molybdenum monocarbide (MoC) [P-6m2, #187], vacancy-assisted Au migration, occupying the C lattice site, associated with a missing C atom by PBEsol on r2SCAN geometries (remark: the same calculation in r2SCAN missed its lab check; an upper bound) -> extrinsic diffusion activation energy (fixed vacancy concentration) 2.18 eV
calcium oxide (CaO) [Fm-3m, #225], tensile loading in the [111] direction, uniaxial stress state by r²SCAN (remark: not checked against measurements; in r2SCAN an instability sets in before the peak) -> engineering tensile strain at peak stress 42.5 %